Computed values

NbPd (Pmma, No. 51) by HISS => calculated band gap 0.00 eV
In2TiO5 (Cmcm, No. 63) by DFT-PBEsol => static k value 21.9
2H-NbS2 (P6_3/mmc, No. 194), +1% axial strain in the [11-20] direction by r2SCAN+D3(BJ) => min. optical phonon freq. at Γ (imag. as negative) 33.85 cm-1
W8Pd (I4/mmm, No. 139) by DFT-PBEsol => volumetric mass density 18.58 g cm⁻³, average nearest-neighbor distance 2.699 Å, lattice parameter along the a axis 9.412 Å, unit-cell parameter c 3.183 Å, mean first-shell distance at the W site 2.840 Å
Cs2NaZnF6 (Fm-3m, No. 225), external pressure of 16 GPa by DFT-HSE06 => min. optical phonon freq. at Γ (imag. as negative) -400.9 cm-1
Ag5BrI4 (I4/mmm, No. 139) by mBEEF (remark: doubtful: it includes the strain energy of another functional's geometry) => enthalpy of formation -0.33 eV/atom
MgSn5Te6 (C2/m, No. 12) by DFT-PBEsol (remark: without LO-TO splitting) => top zone-centre optical mode 167 cm-1
NaCd2AlSe3S (Cm) by DFT-PBEsol => min. optical phonon freq. at Γ (imag. as negative) 46.45 cm-1, average high-frequency dielectric constant 5.851, polarization-averaged long-wavelength refractive index 2.419
FeCo2NiN (P4/mmm, No. 123), in the FeCo2PdN lattice by rVV10 => total magnetic moment per atom 1.25 μB/atom
hexagonal WC (P-6m2, No. 187), (11-20) plane strained biaxially by -3% by DFT-HSE06 (remark: without LO-TO splitting) => top zone-centre optical mode 700 cm-1
PbSnSSe (P2/m, No. 10), -0.5% axial strain in the [100] direction by DFT (LDA) => strain energy per atom 0.126 meV atom⁻¹, uniaxial tensile stress (negative in compression) -0.313 GPa
CaPtIn5 (P4/mmm, No. 123) by DFT-PBEsol => electron-phonon resistivity at 300 K 14.0 uOhm cm
Ba4Pd4Te3Se (Imm2, No. 44), (010) plane strained biaxially by +1% by DFT-r2SCAN => min. optical phonon freq. at Γ (imag. as negative) 45.98 cm-1
PtPd2In3 (P4/mmm, No. 123) by DFT-HSE06 => enthalpy of formation -0.67 eV/atom
SrW2O6 (C2/m), -0.5% biaxial strain in the (001) plane by DFT-HSE06 => volume per atom 13.9 A^3/atom
Rb2SrPb2Se4 (C2/m) by r2SCAN+rVV10 => CBM effective mass 0.33 m0